Calculated properties

Q: What does SevenNet-l3i5 (machine-learned potential) give for Ni₃Pd₅Se₈ (C2/m, no. 12)?
A: The V/N is 18 Å³ per atom.

Task: estimate the r²SCAN result for a (010) slab of Pd₃Ag₂Sn (Cmmm, no. 65) (6.1 Å thick layer).
Answer: WF 4.4 eV